crystal; symmetry; system; method; remark; result
nickel; Fm3̄m; -; DFT-PBEsol; not checked against measurements; bulk ballistic conductance per unit area along [011] at 300 K 1.90 ×10¹⁵ S/m²
zirconium trialuminide; I4/mmm; ZrAl3 prototype, tI16; PBEsol + non-self-consistent spin-orbit coupling on rescaled r2SCAN geometries; not checked against measurements; bulk ballistic conductance per unit area along [010] at 300 K 0.441 ×10¹⁵ S/m²